Calculated properties

SrCaZn2Si2 (P-3m1) was studied in DFT-r2SCAN, where its dNN(Zn–Si) equals 2.45 Å, its dNN(Ca–Zn) equals 3.17 Å and its dNN(Sr–Si) equals 3.33 Å.
CaY2Ga2 (P4/mbm) was studied in DFT-r2SCAN, where its energy width ΔE of the hyperbolic window equals 0.00 eV and its mean imaginary dielectric constant ε₂ due to interband transitions at wavelengths of 800 to 2500 nm equals 30.